First-principles data

- initially clean Si(100)-p(2×2) (asymmetric dimers) with 1.7 HCl/nm² added, recoil ejection of SiCl from the surface, 9.443 eV center-of-mass recoil of SiCl along the outward normal, with its Si atom 1.94 Å below the highest atom and 3 Si-Si bonds to the substrate, cell area 1.18 nm², T = 0 K, one trajectory: r2SCAN molecular dynamics rise of the SiCl (at 124 fs) 3.50 Å, rise of the SiCl (at 168 fs) 4.01 Å